DFT results

- calcium lead fluoride (CaPbF6) (Fm-3m), vanadium-on-Pb substitution, 1 of 4 replaced: r2SCAN+rVV10 total magnetic moment per cell 1 μ_B, max. atomic spin moment ms 0.884 μ_B
- WMo3S6Te2 (Pm), point defect Te_i⁰, 24-atom supercell: GW (G₀W₀@r2SCAN) (remark: doubtful: the cells may differ in a second way, such as a distortion that only some of them made, so their differences needn't come from the stated change) theoretical largest gap near EF 0.656 eV, theoretical ε(lowest unoccupied) − ε(highest occupied) 0.656 eV
- Ga4NAs3 (Amm2), Si substituting for Ga (next to 2 N), 1 in 16: PBEsol ΔE_sub -0.28 eV
- CoPtGe4 (R-3m), Ni substituting for Pt, 1 in 4: r2SCAN+rVV10 ΔE_sub 0.53 eV
- W2IrPt (P4/mmm), neutral Pt vacancy, 36-atom cell, from the pure elements: PET-OMat-S (machine-learned potential) E_form 3.26 eV
- BAs, (110) film, about 12 Å thick: r2SCAN+D3(BJ) ionization energy 5.29 eV
- calcium tin selenide (Ca3SnSe4) (P4/mmm), (1 1 0) facet, thickness t = 5.9 Å: PBEsol ionization energy 4.21 eV
- manganese silver aluminum sulfide (Mn2Ag2AlS6) (C2/m), (0 1 0) facet, thickness t = 5.1 Å: PET-OMat-S (machine-learned potential) γ_surf 0.47 J m⁻²